We ran HISS on an N vacancy in the near-interface region of a SiO$_{2}$/Si$_{3}$N$_{4}$ heterostructure (6.2 Å deep in the a-Si$_{3}$N$_{4}$ layer measured from interface 2, bonded to 3 Si) (remark: one site in one model; shallow levels aren't counted; a nearby site is lower; a lower state of another sort isn't counted; includes a wider rearrangement of the stack) and found that its equilibrium trap charge state with E$_{F}$ at E$_{v}$ of a-Si$_{3}$N$_{4}$ is 3 e and its thermodynamically stable charge state for E$_{F}$ at the a-Si$_{3}$N$_{4}$ CBM is -4 e.